First-principles data

Formula	Symmetry	Method	Static dielectric constant
Li4NpO5	I4/m	r2SCAN and HSE06	14.7
TaFeRuAl	F-43m	r²SCAN	50.5
La2Cu2O5	C2/m	r2SCAN and HSE06	16.1
Mg3CdTe4	P-43m	r2SCAN and r2SCAN+rVV10	7.9
CuMn2(PO4)2	P-1	r2SCAN+U and HSE06	7.1
Tl2MnSnTe4	I-42m	r2SCAN+rVV10 and PBEsol+U	30.8
MgPt3(SO4)6	R3	r2SCAN and HSE06	6.8
Mn2GaCrO6	P1	r2SCAN+U and HSE06	13.1
PbSe3	P21/m	r2SCAN and r2SCAN+rVV10	31.1
gadolinium oxyselenide	P-3m1	r2SCAN and HSE06	14.1
SrAlO(BO3)	Pccn	r²SCAN	7.8
ZnPdPt2O6	Cmmm	r²SCAN	13.6
In2GeTe6	C2/c	r2SCAN and r2SCAN+rVV10	32.4
In2Ti2O7	C2/m	r²SCAN	13.3
RuGa3	P42/mnm	r²SCAN	34.2
Zr2Pd2GaBi	I-42d	r²SCAN	24.4
CrPTe	P213	r2SCAN and PBEsol+U	20.8
TaV2MoO6	R3	r2SCAN+U and HSE06	15.3
Ba3FeSbO7	I4mm	r2SCAN+U and HSE06	17.7
SrZn(SO4)2	R-3	r²SCAN	9.5
MnTiVSe2S2	Cm	r2SCAN and PBEsol+U	26.9
Ca2Ni3O8	C2/m	r2SCAN+U	11.4
Na5OsO6	C2/m	PBEsol+U	18.2
PbC4NH5S2	P-1	r²SCAN	9.1
Ca2ZrSnO6	R3	r²SCAN	17.5
LaBiAl2O6	Imm2	r²SCAN	55.2
CuAl3As2Se2	P-4m2	r²SCAN	9.6
Sc3RhS6	R-3	r²SCAN	20.1
ordered Ba0.5Ca0.5Se	R-3m	r2SCAN and r2SCAN+rVV10	11.6
Ga2TiO5	C2/c	r²SCAN	68.5
BaCoRuO6	P312	r2SCAN+U and HSE06	14.5
Ba3Hf2O7	I4/mmm	r²SCAN	30.1